When La on Hf's site next to La on Hf's site in HfSiO4 (I41/amd) (charge -1, spin 1/2, about C2h symmetry, nucleus: O with 1 Si at 1.60 Å, 1 Hf at 2.09 Å and 1 La at 2.50 Å, 2.47 Å from the atom with the most spin, mean of 2 alike) is calculated with r2SCAN on HSE06 geometries (remark: in a test radical the isotropic part was over 25% off the all-electron value), the a_iso(¹⁷O) is -12.2 MHz and the anisotropic ¹⁷O hyperfine coupling constant b (A∥ = a + 2b) is -17.8 MHz.
We ran r2SCAN+rVV10 on r2SCAN geometries on an La atom inserted into amorphous Al3O3N (total charge +1, E_F halfway between the band edges, sample mean over cells with the metal at each cell's lowest-energy site) (remark: not checked against measurements; a learned potential made the glass) and found that its solution energy relative to bulk La is -0.97 eV and its solution energy (atomic La reference) is -5.18 eV.
We ran LAK on r2SCAN geometries on an In atom (bonded to 4 O at 2.04 to 2.10 Å) in In2O3 in the amorphous state (quenched, defect-free, sample ID 5) (remark: such values missed their lab check, which had only other elements; a learned potential made the glass) and found that its C_Q(¹¹⁵In) is 249 MHz.
When the reaction CH3CH2CH2CH3* → CH3CH2CH2CH2* + H* on Rh(100) is calculated with rev-vdW-DF2, the stretched C-H bond length in the TS geometry (bond breaking) is 1.56 Å, the ν_imag of the transition state (magnitude, slab frozen) is 756 cm^-1, the net charge on the adsorbate at the saddle point (Bader partitioning) is -0.02 e and the E_ZPE(TS) − E_ZPE(IS) is -0.14 eV.
We ran binary-encounter-Bethe (BEB) theory on G0W0 levels//ωB97X-D3(BJ) on gaseous Mo(NtBu)(NH2) (name: amido(tert-butylimido)molybdenum) (remark: not checked against measurements) and found that its electron-impact TICS at 50 eV is 22.5 Å², its electron-impact TICS at 70 eV is 23.5 Å², its electron-impact TICS at 100 eV is 22.7 Å², its electron-impact TICS at 200 eV is 17.9 Å², its electron-impact TICS at 500 eV is 10.4 Å² and its electron-impact TICS at 1000 eV is 6.32 Å².
We ran HSE06 hybrid DFT on a substitutional F impurity at the O site paired with a substitutional Al impurity at the Ge site in α-quartz GeO2 (P3121) (charge +1, spin 1/2, about C1 symmetry, nucleus: F with 1 Al at 1.77 Å and 1 Ge at 1.88 Å, part of the defect, 2.87 Å from the atom with the most spin) (remark: HSE06, which gave the structure, may spread the hole too far; in a test radical the isotropic part was over 25% off the all-electron value) and found that its smallest-magnitude principal value of the ¹⁹F hyperfine tensor is -6.09 MHz, its principal fluorine-19 hyperfine coupling of intermediate magnitude is -8.74 MHz, its largest-magnitude principal value of the ¹⁹F hyperfine tensor is -10.8 MHz and its core contribution to the ¹⁹F Fermi-contact hyperfine coupling is 0.45 MHz.
We ran r2SCAN+rVV10 on rescaled rev-vdW-DF2 geometries on atomic S on the Mo(111) surface (1.9 S atoms/nm², most stable site) (remark: the same calculation in rev-vdW-DF2 missed its lab check on pure metals) and found that its adsorption energy E_ad of sulfur with μ_S = E(H2S) − E(H2) (gas-phase molecules, E_ad < 0 exothermic) is -2.88 eV.
We ran HSE06 hybrid DFT on Fe on Ti's site in rutile TiO2 (P42/mnm) (net spin 4 μB at charge +2 and 3 μB at charge +1) (remark: one charge is never the lowest (negative U); the spin is unsure; depends on the cell's size; the host itself traps this carrier about as well) and found that its (2+/+) level relative to the valence band maximum is 0.39 eV and its (2+/+) level's depth below the conduction band minimum is 3.03 eV.
When the reaction O-H* + Sn(iPr)(NMe2)3 → O-Sn(iPr)(NMe2)2* + HNMe2 (first ligand exchange) on OH-functionalized amorphous InGaZnO4 (6.9 groups/nm²) (in-plane supercell area of 1.16 nm²) is calculated with rev-vdW-DF2//r2SCAN+rVV10 (remark: r2SCAN+rVV10 missed its lab check on barriers; a barrierless path may exist; one patch of a glass that a learned potential made), the transition-state energy above the adsorbed reactants is 0.14 eV, the barrier height measured from the separated reactants is -1.31 eV, the backward activation energy from the adsorbed product complex is 0.71 eV and the largest energy rise from any state to any later state along the reaction coordinate, including product desorption is 0.52 eV.
We ran RPBE on Ru migration along the Σ9 (221)[1-10] symmetrical tilt grain boundary in fcc Ir (remark: the same calculation in r2SCAN missed its lab check; not relaxed in its magnetic state) and found that its activation energy in the easiest direction minus the bulk value is -1.51 eV and its minimum Q_gb plus segregation energy, relative to lattice diffusion is -1.55 eV.
When the band of the bend of OH bonded to Si (the highest in wavenumber of 3 such; 2 modes per cell) at the reacting site after the step Ge-O-H* + HfCl4 → Ge-O-HfCl3* + HCl (earlier: GeCl4 binds at O-H and loses Cl as HCl, then H2O replaces the grafted group's Cl with OH, releasing HCl (three times)) on α-cristobalite SiO2(101) with a single-silanol density of 4.9 nm⁻² (in-plane cell area of 1.6 nm²) is calculated with r2SCAN+rVV10 (remark: such values missed their lab check in r2SCAN+rVV10; the product may have lower forms), the min. harmonic freq. in the band is 1030 cm^-1 and the highest harmonic frequency in the band is 1047 cm^-1.
When the reaction OH(surface) + HCl(g) → Cl(surface) + H2O(g) on hydroxylated monoclinic ZrO2(001), with 7.5 bridging OH per nm², after replacing 3.7 OH per nm² by Cl (surface area of 1.07 nm² per cell) is calculated with rev-vdW-DF2//r2SCAN+rVV10 (remark: not checked against measurements), the integral reaction energy at this coverage, averaged from zero coverage is -0.01 eV and the mean reaction energy between 1.9 nm⁻² and this coverage is -0.02 eV.